crystal & space group & system & method & remark & result \\
\hline
ZrAgZnC2 & I-4m2, No. 119 & - & DFT-r2SCAN & without LO-TO splitting & highest-frequency Γ mode without LO–TO splitting 625 cm⁻¹ \\
CrVAs2Cl2 & P-6m2 & +1% uniaxial strain along [11-20], other dimensions held & DFT (LDA) & doubtful & density of states within about 0.4 eV of the Fermi energy 0.597 states/eV per atom; max. atomic spin moment ms 0.755 μB \\
Ta2MoCo9 & R3m, No. 160 & - & DFT-PBEsol & - & ΔHf -0.22 eV per atom \\
CsH2AsO4 & P2_1/m, No. 11 & +1% uniaxial strain along [100] & DFT-PBE & - & longest Cs–neighbour distance in the first coordination sphere 3.759 Å; mean transverse strain ε_trans -0.166 % \\